cubic Al4P3N [P-43m] / PBEsol (remark: without LO-TO splitting) / maximum zone-center phonon frequency (no LO-TO splitting): 518 cm-1
orthorhombic PdNiSi2 [Pmn2_1] / LDA / Fermi-level density of states: 0.294 states/eV per atom
monoclinic TaNbNi2Al4 [Cm], 5 GPa / RPBE / average DOS within approximately ±0.2 eV of the Fermi level: 0.783 states/eV per atom
tetragonal MnAuAl4 [I422] / PBE (remark: doubtful) / spin polarization around the Fermi energy: 7.33 %
TaS2, sheet, -1% biaxial strain in its plane / SevenNet-0 (machine-learned potential) (remark: without LO-TO splitting) / maximum zone-center phonon frequency (no LO-TO splitting): 353 cm-1
Sc2InAl3N6 [C2/m] / PBE / ΔEf: -0.97 eV per atom
PdRuSi2 [Pmc21] / PBEsol (remark: doubtful) / average DOS within approximately ±0.2 eV of the Fermi level: 0.159 states/eV per atom
Li2PtH4 [I4/mmm] / MACE-MPA-0+D3(BJ) (machine-learned potential) / bulk modulus: 38 GPa
monoclinic Mo2SiGe3 [Pm] / r2SCAN / minimum first-shell distance around Ge: 2.497 Å / largest Ge–ligand distance in the first coordination shell: 3.078 Å
rhombohedral magnesium metasilicate [R3c], biaxially strained by +2.4% in the (0001) plane / GW (G0W0@PBEsol) / calculated band-gap energy: 7.02 eV [expt.: unstrained MgSiO3 (enstatite, Pbca): band gap = 8.8 eV (300 K, normal-incidence specular reflectance)]
PbTi2SnO6 [P4/mmm], at 1.5 GPa / PBEsol (remark: doubtful) / electron effective mass m*: 0.64 m_e
rhombohedral ZnTlGaO4 [R3m], +2% strain along [11-20], no Poisson relaxation / PBE / energy difference ΔE with respect to the unstrained lattice: 2.990 meV/atom / uniaxial stress σ (positive in tension): 3.674 GPa